DFT results

| Compound | Case | Functional | Remark | Result |
|---|---|---|---|---|
| the reaction Ru(EtCp)(dmpd)* + H* → Ru(EtCp)* + Hdmpd* on Ru(0001) precovered with 5.0 H per nm² | 1.59 nm² cell, Hdmpd: 2,4-dimethyl-1,3-pentadiene, dmpd: 2,4-dimethylpentadienyl | r2SCAN+rVV10//rev-vdW-DF2 | the same calculation in rev-vdW-DF2 missed its lab check on clean surfaces' barriers; the barrier may be too high, as the path starts above the reactants' lowest state; the search may have missed a lower arrangement of the layer; the barrier may be too low, as DFT didn't follow the whole path; DFT didn't follow the whole path | activation barrier with respect to the separately adsorbed reactants 1.29 eV |
| wurtzite zinc oxide | defect pair of substitutional silicon on the zinc site and a zinc vacancy defect, in the lowest-energy configuration along its migration path | GGA-PBEsol | a rival form or path lies close; not checked against measurements | P_min (q = 0), lowest principal value of the elastic dipole tensor Pij (P > 0 for expansion) -4.3 eV; median of the three elastic dipole tensor eigenvalues for the defect with charge 0 (positive when the crystal tends to expand) -3.5 eV; highest principal component of the elastic dipole tensor, P_max (charge state 0, positive for expansion of the host) -1.1 eV |